First-principles data

When dissociative electron ionisation of an isolated YI₃ molecule giving neutral YI₂, I⁺ and 2 outgoing electrons is calculated with CCSD(T)//ωB97X-D3(BJ) (remark: not checked against measurements; includes a large, rough spin-orbit shift), the 0 K thermochemical threshold energy is 14.12 eV.
We ran PBE0-D3(BJ)//ωB97X-D3(BJ) on the dissociative attachment process e + SnCl₃(OCH₂CF₃) → Cl⁻ + SnCl₂(OCH₂CF₃) in the gas phase (remark: not checked against measurements) and found that its 0 K thermochemical threshold energy is -0.07 eV.